Simulation summary

revTPSS run on NbGeP (space group P4/nmm) finished: near-Fermi-level density of states (DOS, window half-width ≈ 0.2 eV) = 0.278 states/eV per atom
HSE06 run on Cr3N (space group P6322), (0001)-plane biaxial strain: -4.5%, cell clamped out of plane finished: near-Fermi-level density of states (DOS, window half-width ≈ 0.2 eV) = 0.542 states/eV per atom, strain energy Es = 105.1 meV/atom, average in-plane stress (σxx + σyy)/2 (tensile > 0) = -43.49 GPa
HSE06 run on Sc3TiCu4 (space group P4/mmm) finished: near-Fermi-level density of states (DOS, window half-width ≈ 0.2 eV) = 0.569 states/eV per atom, spin polarisation in the vicinity of the Fermi level = 2.98 %, maximum atom-resolved spin moment = 1.082 μB
mBEEF run on Ag8Al (space group I4/mmm), under biaxial strain of +3% in the (110) plane finished: near-Fermi-level density of states (DOS, window half-width ≈ 0.2 eV) = 0.271 states/eV per atom